Calculated properties

| compound | case | functional | remark | initial-state chemical shift of the O 1s binding energy from its mean in the defect-free film [eV] | initial-state contribution to the O 1s binding energy shift, referenced to the same atom with no defect present [eV] |
|---|---|---|---|---|---|
| amorphous-phase InGaZnO₄ | O atom (bonded to 1 In, 1 Ga and 1 Zn; 3.32 Å from the defect) at an O vacancy (charge +2; the missing O was bonded to 2 Ga and 1 Zn; nearest metals Ga at 2.1 Å, Zn at 2.2 Å, Ga at 2.6 Å, Zn at 3.0 Å and In at 3.2 Å) | DFT-r2SCAN | not checked against measurements; a learned potential made the glass; without the cell's charged background, about 0.2 eV higher per unit of positive charge; with the core hole its sign may differ | -0.13 | -0.02 |